DFT results

GaAlWO<sub>6</sub> in P-42<sub>1</sub>m, (100) face, 4.6 Å film / PBE0@PBE / EA 4.3 eV
Bi<sub>2</sub>Te<sub>3</sub> in R-3m, 2D form, 1 layer / r2SCAN+D3(BJ) / EA 4.2 eV; vs observed: Bi2Te3 (R-3m): electron affinity 5.2 eV
TaVO<sub>5</sub> in P2<sub>1</sub>/m, (010) face, 5.6 Å film / GGA-PBEsol / EA 4.9 eV
shcherbinaite (V<sub>2</sub>O<sub>5</sub>), (010) face, 17.4 Å film / r²SCAN / EA 5.7 eV; vs observed: V2O5 (Pmmn): electron affinity 6.46 eV